DFT results

- Sc3CoPt2 (P4/mmm): MACE-MPA-0 (machine-learned potential) lowest Γ-point phonon frequency excluding acoustic modes (imaginary reported as negative) 66.36 cm-1
- La2HfSn2 (Immm): SevenNet-l3i5 (machine-learned potential) lowest Γ-point phonon frequency excluding acoustic modes (imaginary reported as negative) 43.59 cm-1
- CuIn4AlTe8 (P-42m): PET-OMat-S (machine-learned potential) lowest Γ-point phonon frequency excluding acoustic modes (imaginary reported as negative) 35.23 cm-1
- Ti6MnSb2 (P-62m): PET-OMat-S (machine-learned potential) lowest Γ-point phonon frequency excluding acoustic modes (imaginary reported as negative) 91.24 cm-1
- ScCuZnAl (F-43m): MACE-MPA-0 (machine-learned potential) lowest Γ-point phonon frequency excluding acoustic modes (imaginary reported as negative) 116.5 cm-1
- ZrIr8 (I4/mmm): MACE-MPA-0 (machine-learned potential) lowest Γ-point phonon frequency excluding acoustic modes (imaginary reported as negative) 93.24 cm-1
- CuAsN2 (I-42d): vdW-DF2 lowest Γ-point phonon frequency excluding acoustic modes (imaginary reported as negative) 95.42 cm-1
- YRhC (P4_2/mmc): PET-OMat-S (machine-learned potential) lowest Γ-point phonon frequency excluding acoustic modes (imaginary reported as negative) 66.98 cm-1